According to harmonic transition-state theory on r2SCAN+rVV10//rev-vdW-DF2, AlH(CH3)2Cl* + CoCl* → Al(CH3)2Cl* + CoHCl* on CoAl(110) (Al/Co termination) (remark: the same calculation in rev-vdW-DF2 missed its lab check on barriers; the energy of spin polarization is rev-vdW-DF2's; the program warned about an electronic state; may be too high, as its change with spin is borrowed; the path may rise further; only an estimate, as no saddle converged; the slab's lower magnetic state isn't used) has a log10 of the site-normalized forward rate constant in s⁻¹ at unit coverages, 200 °C of 4.5, a log10 of the site-normalized forward rate constant in s⁻¹ at unit coverages, 300 °C of 5.7, a log10 of the site-normalized forward rate constant in s⁻¹ at unit coverages, 400 °C of 6.5 and a log10 of the reverse rate constant in s⁻¹ at 300 °C, per site at unit coverages of 6.4. According to scalar-relativistic r2SCAN, a pair of neutral C and Zn atoms in vacuum (lowest electronic state found, spin-unrestricted) has an expectation value of the S² operator with the atoms 0.4 Å apart of 0.00, an expectation value of the S² operator with the atoms 0.45 Å apart of 2.01, an expectation value of the S² operator with the atoms 0.5 Å apart of 2.01, an expectation value of the S² operator with the atoms 0.6 Å apart of 2.01, an expectation value of the S² operator with the atoms 0.7 Å apart of 2.01 and an expectation value of the S² operator with the atoms 0.8 Å apart of 2.01. At the RPBE//rev-vdW-DF2 level, the surface reaction SiCl2N(C(CH3)(NCH(CH3)2))(CH(CH3)2)(ads) → SiClN(C(CH3)(NCH(CH3)2))(CH(CH3)2)(ads) + Cl(ads) on δ-Ni2Si(100) with Ni termination (lattice parameters b < a < c) (remark: the barrier may be too low, as DFT didn't follow the whole path) shows an energy barrier for the surface reaction from the adsorbed initial state of 0.23 eV. According to scalar-relativistic r2SCAN, a pair of neutral P and Nb atoms in vacuum (lowest electronic state found, positive if the Nb end is positive) has an electric dipole moment μ(r = 0.2 Å) of -1.18 D, an electric dipole moment μ(r = 0.25 Å) of -0.23 D, an electric dipole moment μ(r = 0.3 Å) of -1.09 D, an electric dipole moment μ(r = 0.35 Å) of -1.68 D, an electric dipole moment μ(r = 0.4 Å) of -0.24 D and an electric dipole moment μ(r = 0.45 Å) of 3.27 D. According to LAK ΔSCF on r2SCAN geometries, the metal atom (of those within 4 Å) whose 1s level changes most at interstitial H (charge +1) in amorphous InGaZnO4 (remark: not checked against measurements; a learned potential made the glass; some sites aren't minima in HSE06; some sites include a lasting rearrangement of the glass) has a 1σ of the Zn 2p CLS (N = 25 sites with Zn as that atom) of 0.33 eV. At the ωB97X-D3(BJ) level, gaseous SiHFBr⁺ (singlet, cation of: bromofluorosilyl radical) shows a Si–H interatomic distance of 1.461 angstrom, a Si–F interatomic distance of 1.543 angstrom, a Si–Br interatomic distance of 2.079 angstrom, a Br–Si–F angle of 119 °, a Br–Si–H angle of 125 ° and a F–Si–H angle of 116 °. According to r2SCAN+rVV10, AlEt3 adsorbed on β-Si3N4(0001) with 6.0 F and 6.0 NH per nm² (coverage 0.67 per nm², intact) (remark: at best metastable, as a reacted form is lower in r2SCAN+rVV10) has a shortest adsorbate–surface Al–F distance of 2.12 angstrom and a largest adsorption-induced change in Al-C bond length of 0.012 angstrom. At the rev-vdW-DF2 level, solid Ga2(mmp)2(Me)4 (molecular crystal, space group P21/c, 2 formula units per primitive cell, hypothetical packing copied from the In analogue) (remark: this method missed its lab check on differences between like compounds; melting and decomposition are ignored; this method overstates metal-organics' vapor pressures, on average over tenfold; this functional's sublimation energies depend on the pseudopotentials) shows a base-10 logarithm of the vapor pressure in Pa at 25 °C of -2.1, a base-10 logarithm of the vapor pressure in Pa at 50 °C of -0.5, a base-10 logarithm of the vapor pressure in Pa at 100 °C of 1.9, a base-10 logarithm of the vapor pressure in Pa at 150 °C of 3.7 and a T_sub at a vapor pressure of 1 Torr of 379 K. At the r2SCAN with HSE06 band edges level, an O interstitial defect (O_{i}) in cubic CaF2 (in the growth that favours it most, with chemical potentials relative to the elements of -1.1 eV for O) (remark: a lower state may be missing; not checked against measurements) shows a defect formation energy of the +2 charge state for EF at the valence band edge of 2.38 eV, a defect formation energy of the +1 charge state for EF at the valence band edge of 2.84 eV and a defect formation energy of the 0 charge state for EF at the valence band edge of 4.37 eV. According to ωB97M-V//ωB97X-D3(BJ), the gas-phase dissociation ZrCl2(OMe) → ZrCl2 + OCH3 (remark: not checked against measurements) has a D_0 of 5.23 eV. According to DFT-r2SCAN, an O atom (bonded to 3 In and 1 Ga; 3.43 Å from the defect) at interstitial H (charge -1; as a hydroxyl; nearest metals Ga at 2.4 Å, In at 2.5 Å, Ga at 2.6 Å, In at 2.6 Å and In at 2.7 Å) in amorphous indium gallium oxide with an atomic In:Ga ratio of 2:1 (remark: such values missed their lab check; a learned potential made the glass; metals trap two of the electrons, and in HSE06 such forms are almost never as stable as charge +1; the sign means little, as η is near 1) has a C_Q(¹⁷O) of 1.77 MHz and an electric field gradient asymmetry parameter of 0.91. At the PBEsol on rescaled r2SCAN geometries level, a substrate-free layer, 1.16 nm thick, parallel to the (100) plane of Ir [Fm-3m, #225] (6 atomic layers, 300 K, current along [011]) (remark: not checked against measurements) shows a ballistic-limit G/W (chemical potential shift Δμ = -0.2 eV) of 26.4 G₀/nm, a ballistic-limit G/W (chemical potential shift Δμ = -0.1 eV) of 26.2 G₀/nm, a ballistic-limit G/W (chemical potential shift Δμ = +0.1 eV) of 24.2 G₀/nm and a ballistic-limit G/W (chemical potential shift Δμ = +0.2 eV) of 23.9 G₀/nm. According to DFT-r2SCAN, the H–vacancy complex (H_{i}–V_{Sn}) in tetragonal rutile SnO2 (charge -3) (remark: such values missed their lab check, which had only other elements) has a ΔEB(Sn 3d) w.r.t. perfect bulk (initial-state approx., 1 atom, 4.2 Å from defect center) of -1.22 eV. At the r2SCAN+rVV10 level, C2H6(ads) on Si0.5Ge0.5(100)-(2×1)-Cl, with two Cl per dimer, one on each atom (coverage 0.82 per nm², intact) (remark: one random arrangement of the alloy) shows an E_def(surface) of 0.00 eV, a deformation energy of the adsorbate of 0.00 eV, an interaction energy of the strained adsorbate and surface in the distortion/interaction analysis of -0.16 eV and a nonlocal dispersion contribution to the adsorption energy of -0.11 eV. At the rev-vdW-DF2 with spin-orbit coupling level, 4-layer MoSe2 with AbA BcB CbC BaB stacking (sites lettered from the bottom, anions in capitals) (remark: not checked against measurements) shows an E_VBM(Γ) − E_vac (top side) of -5.279 eV, a wavefunction weight on layer 1 from the bottom at the valence band edge Ev of 6 %, a wavefunction weight on layer 2 from the bottom at the valence band edge Ev of 32 %, a wavefunction weight on layer 3 from the bottom at the valence band edge Ev of 45 %, a wavefunction weight on layer 4 from the bottom at the valence band edge Ev of 16 % and a conduction band minimum at 0.56 of the way along Γ–K relative to the top vacuum level of -4.357 eV. At the DD-r2SCAN level, Re on Si's site in diamond cubic Si [Fd-3m] (net spin 2 μB at charge +1 and 1 μB at charge 0) (remark: such values missed their lab check) shows a vertical emission energy for radiative electron capture at charge state +1 of 1.05 eV and a vertical absorption energy for exciting a valence band electron to the defect at charge +1 of 0.10 eV.